{"formula": "isolated system of one neutral potassium atom and one neutral rubidium atom", "case": "most stable electronic state found, E = 0 for the dissociated atoms", "xc": "scalar-relativistic CCSD(T)", "remark": "not checked against measurements", "energy relative to the separated atoms at R = 0.9 Å [eV]": 213.3, "energy relative to the separated atoms at R = 1 Å [eV]": 144.9, "energy relative to the separated atoms at R = 1.1 Å [eV]": 100.9, "energy relative to the separated atoms at R = 1.2 Å [eV]": 72.83, "energy relative to the separated atoms at R = 1.3 Å [eV]": 52.33, "energy relative to the separated atoms at R = 1.4 Å [eV]": 37.96}
{"formula": "monoclinic ZrO2(-111), hydroxylated (4.5 bridging OH per nm²)", "case": "reaction O-H* + HfCl4 → O-HfCl3* + HCl at a full inhibitor layer of bis(dimethylamino)dimethylsilane (bound by SiMe2(NMe2)2 + H* → SiC4H12N* + C2H7N; 2.3 per nm²), lateral cell area 1.33 nm², under 10 Pa of gas", "xc": "transition-state theory on HSE06-D3(BJ)//r2SCAN+rVV10", "remark": "not checked against measurements; a higher saddle may lie on the way; from a constrained structure, not a true saddle; other bonds change too; the reference layer relaxed to a lower form; the true top may be higher; with estimated vibrations", "log10 of the site-normalised net rate (s⁻¹) at 150 °C, parallel reactions not considered": -26.5, "log10 of the site-normalised net rate (s⁻¹) at 250 °C, parallel reactions not considered": -21.5, "log10 of the site-normalised net rate (s⁻¹) at 350 °C, parallel reactions not considered": -18.1}
{"formula": "electron-attachment-induced cleavage of vapor-phase TeCl(SH) into neutral Te(SH) and the atomic chlorine anion", "xc": "r2SCAN-D4//ωB97X-D3(BJ)", "remark": "not checked against measurements", "0 K thermochemical threshold energy [eV]": -0.98}
{"formula": "Al", "sg": "Fm-3m", "case": "vacancy-assisted diffusion of substitutional In on Al sites, path: the lowest for long-range travel", "xc": "r2SCAN meta-GGA", "Em [eV]": 0.86}
{"formula": "the gas-phase dissociative electron attachment e⁻ + MgCl(SH) → MgCl + SH⁻", "xc": "CCSD(T)//ωB97X-D3(BJ)", "remark": "not checked against measurements", "0 K thermochemical threshold energy [eV]": 1.30}
{"formula": "amorphous SiO2 with 4.1 OH/nm²", "case": "reaction O-[C8H11O2Si]* + HfCl4 → O-HfCl3* + [C8H11O2Si]Cl at a full inhibitor layer of trimethoxy(phenyl)silane (bound by SiPh(OMe)3 + H* → SiC8H11O2* + CH4O; 2.1 per nm²), lateral cell area 1.45 nm², under 10 Pa of gas", "xc": "transition-state theory on HSE06-D3(BJ)//r2SCAN+rVV10", "remark": "not checked against measurements; one patch of a glass that a learned potential made; the slab has a lower form; with estimated vibrations", "log10 of the first-order rate constant for reaction of the adsorbed species, in s⁻¹, at 250 °C": -12.4}
{"formula": "amorphous indium gallium zinc oxide with an atomic ratio of In:Ga:Zn = 4:2:3", "case": "In atom (bonded to 5 O at 2.09 to 2.24 Å), undefected host, quenched structure no. 4", "xc": "HSE06 on r2SCAN geometries", "remark": "such values missed their lab check, which had only other elements; a learned potential made the glass", "C_Q(¹¹⁵In) [MHz]": 239}
{"formula": "[CeF(H2O)7]³⁺(aq)", "case": "square antiprism, S = 0", "xc": "B3LYP-D4/C-PCM with no outer waters", "r(O–H) for the most positive H [Å]": 0.972, "zero point energy EZP [kJ mol⁻¹]": 448.8, "coordination number of the Ce center": 8}
{"formula": "clean Cu(111) surface", "case": "C atom (in C6H6N; bonded to H and 2 C; one of 4 alike) of the adsorbed product of the step aniline → NHPh* + H* (aniline dissociates at a bond to H), adsorbate coverage of 1.14 per nm²", "xc": "RPBE ΔSCF on r2SCAN+rVV10 geometries", "remark": "its lab check passed, but had no case like this; the product may have lower forms", "C 1s XPS peak position on a Fermi-referenced binding-energy scale calibrated with one measured line [eV]": 284.15}
{"formula": "low-density a-InGaZnO4 model with ρ = 5.24 g·cm⁻³", "case": "O atom (of a hydroxyl; neighbours Zn at 2.12 Å (which has 4 O), In at 2.25 Å (5 O), In at 2.40 Å (6 O); H at 0.970 Å; 0.97 Å from the defect) at interstitial H (charge +1; as a hydroxyl; nearest metals In at 2.8 Å, Zn at 2.9 Å, In at 3.0 Å, Zn at 3.0 Å and In at 3.1 Å)", "xc": "r2SCAN meta-GGA", "remark": "not checked against measurements; a learned potential made the glass; includes a lasting rearrangement of the glass; without the cell's charged background, about 0.2 eV higher per unit of positive charge; with the core hole its sign may differ", "O 1s XPS binding energy shift (initial-state approximation) referenced to the mean of all O sites in the defect-free film [eV]": 0.18, "O 1s BE shift (initial state only, same atom, defective minus pristine) [eV]": 1.02}
{"formula": "first intermediate in the aqueous cleavage of the Si-O bond of SiF2-O in the ring SiF2O(SiH2O)2 (a cluster model of strained SiO2) by HF2⁻", "case": "3 further explicit waters, etchant at 1 mol/L, associative path; at this point: adduct", "xc": "ωB97M-V/SMD//B3LYP-D4", "WBI(Si–O_leaving)": 0.64, "IAO-derived charge of the silicon center [e]": 1.99, "IAO charge q(O) of the leaving atom [e]": -1.01}
{"formula": "amorphous In-Ga oxide (In:Ga = 2:1)", "case": "O atom (bonded to 1 In and 2 Ga; 2.56 Å from the defect) at interstitial H (charge -1; as a hydroxyl; nearest metals In at 2.5 Å, Ga at 2.5 Å, In at 2.6 Å, In at 2.6 Å and In at 2.9 Å)", "xc": "r2SCAN meta-GGA", "remark": "such values missed their lab check; a learned potential made the glass; it may ionize in a larger cell; metals trap two of the electrons, and in HSE06 such forms are almost never as stable as charge +1; includes a lasting rearrangement of the glass", "¹⁷O quadrupolar coupling constant C_Q [MHz]": 2.57, "asymmetry parameter η of the electric field gradient tensor": 0.46}
{"formula": "gas-phase dissociative ionization e⁻ + Ti(OiPr)4 → Ti(OiPr)3⁺ + OiPr + 2 e⁻", "xc": "r2SCAN-D4//ωB97X-D3(BJ)", "remark": "not checked against measurements", "0 K thermochemical threshold energy [eV]": 10.26}
{"formula": "gas-phase dissociation SiBr(OMe)3 → Si(OMe)3 + Br", "xc": "PBE0-D3(BJ)//ωB97X-D3(BJ)", "remark": "not checked against measurements", "BDE(0 K) [eV]": 4.34}
{"formula": "cubic Y2O3", "case": "Mo in an interstitial position (Mo_i)", "xc": "DD-RSH-CAM", "remark": "a lower state may be missing; less sure for a partly filled d or f shell; an unsure finite-size correction; the host's gap may be too wide; this method missed its lab check", "transition level (+6/+5) above Ev [eV]": 1.44, "transition level (+6/+5) below Ec [eV]": 5.64}
{"formula": "Mo", "sg": "Im-3m", "case": "freestanding 2.9-nm-thick (110)-oriented thin film, slab of 13 atomic layers, ordered H adlayer (7.1 atoms/nm²) on the top surface, 300 K, transport along [001]", "xc": "r2SCAN meta-GGA", "remark": "not checked against measurements", "ballistic conductance per unit width at E − EF = -0.2 eV [G₀/nm]": 39.7, "ballistic conductance per unit width at E − EF = -0.1 eV [G₀/nm]": 40.8, "ballistic conductance per unit width at E − EF = +0.1 eV [G₀/nm]": 42.2, "ballistic conductance per unit width at E − EF = +0.2 eV [G₀/nm]": 44.3}
{"formula": "amorphous indium gallium zinc oxide with an atomic ratio of In:Ga:Zn = 1:3:6", "case": "O atom (bonded to 1 Ga and 3 Zn; 2.64 Å from the defect) at an O vacancy holding one H (charge +1; as H on metal; the missing O was bonded to 2 Ga and 2 Zn; nearest metals Ga at 1.9 Å, Zn at 2.1 Å, Zn at 2.5 Å, Ga at 3.0 Å and Zn at 3.1 Å)", "xc": "LAK on r2SCAN geometries", "remark": "such values missed their lab check; a learned potential made the glass; the sign means little, as η is near 1", "¹⁷O quadrupolar coupling constant C_Q [MHz]": -2.78}
{"formula": "isolated system of one neutral iron atom and one neutral tellurium atom", "case": "lowest electronic state obtained, classical binary collision, repulsive part of the potential only, energy in the centre-of-mass frame", "xc": "scalar-relativistic LDA", "remark": "not checked against measurements", "transport cross section at 100 eV [Å²]": 4.37, "transport cross section at 300 eV [Å²]": 2.78, "transport cross section at 1000 eV [Å²]": 1.49, "transport cross section at 3000 eV [Å²]": 0.788}
{"formula": "pristine TiN(100)", "case": "reaction [C4H9O3P]H* + HfCl4 → [C4H9O3P]HfCl3* + HCl at a full inhibitor layer of butylphosphonic acid (bound by BuPO3H2 → PC4H10O3* + ½ H2; 5.6 per nm²), supercell area of 1.78 nm²", "xc": "optB88-vdW//r2SCAN+rVV10", "remark": "not checked against measurements; from a constrained structure, not a true saddle", "ETS − E(separated reactants) [eV]": 4.68}
{"formula": "F interstitial in amorphous In-Ga-Zn-O (In:Ga:Zn = 2:1:2)", "case": "site of a threefold-coordinated fluoride anion at charge -1, F bound to Zn at 2.07 Å and In at 2.12 and 2.48 Å, EF at the bottom of the conduction band, with respect to ½F2", "xc": "HSE06 (relaxed in HSE06)", "remark": "a learned potential made the glass; not checked against measurements; one site in one model", "formation energy in charge state -1 [eV]": -3.00}
{"formula": "ferromagnetic Ni(111) with one Ni atom at a depth of 2.0 Å replaced by Zn", "xc": "BEEF-vdW on rescaled rev-vdW-DF2 geometries", "remark": "the same calculation in rev-vdW-DF2 missed its lab check on pure metals", "E_f(Zn_Ni) vs. solid Zn and FM bulk Ni [eV]": -0.45, "seg. energy (ref. like site at depth 4.0 Å, negative favors this site) [eV]": -0.07}
{"formula": "the reactant complex of the gas-phase ligand exchange CuCl + AlH(CH3)2 → CuH + Al(CH3)2Cl", "case": "singlet", "xc": "ωB97X-D3(BJ)", "entropy relative to the separated reactants at 298 K and 1 bar [J/(mol K)]": -153.6, "length of the additional Cu-Al bond between the two reactants [Å]": 2.38, "Cu-Al Mayer bond order (extra bond between the reactants)": 0.27, "length of the additional Cu-C bond between the two reactants [Å]": 2.00, "Cu-C Mayer bond order (extra bond between the reactants)": 0.68, "total Hirshfeld charge of the reactant 1 fragment [e]": 0.18}
{"formula": "TiF3 adspecies on the Si termination of C54 TiSi2(111)", "xc": "r2SCAN+rVV10//rev-vdW-DF2", "remark": "the same calculation in rev-vdW-DF2 missed its lab check on binding energies", "harmonic free energy of adsorption at 10 Pa and 200 °C [eV]": -0.52, "harmonic free energy of adsorption at 10 Pa and 300 °C [eV]": -0.27, "harmonic free energy of adsorption at 10 Pa and 400 °C [eV]": -0.03}
{"formula": "SnO2:Mo (P42/mnm, 6.25% of the Sn sublattice, [Mo] = 1.7×10²¹ cm⁻³)", "case": "regularly spaced neutral dopants, constrained to the pristine r2SCAN cell, no SO coupling", "xc": "r2SCAN meta-GGA", "remark": "the same calculation in HSE06 missed its lab check; dopant states pin the Fermi level, so the carrier count is an estimate", "Fermi energy EF above the valence-band maximum (VBM) [eV]": 2.212, "blue shift of the absorption edge [eV]": 0.449}